First-principles data

When tetragonal SSc$_{2}$ (space group P4/nmm, No. 129) (+0.75% biaxial strain in the (100) plane) is calculated with r²SCAN, the D(E) averaged from about 0.2 eV below to about 0.2 eV above E$_{F}$ is 0.717 states/eV per atom, the strain energy per atom is 0.951 meV/atom and the average in-plane stress (tensile positive) is 0.943 GPa.
When PdCu2Al (space group F-43m) is calculated with EAM (force field), the volume per atom is 14 Å^3/atom.
We ran r2SCAN+D3(BJ) on trigonal S$_{7}$Se$_{3}$Sn$_{3}$V$_{2}$ (space group P3m1, No. 156) and found that its volume per atom is 22 Å^3/atom.
We ran rVV10 on triclinic BrClHfS$_{2}$ (space group P1, No. 1) and found that its E$_{f}$ is -1.5 eV atom⁻¹.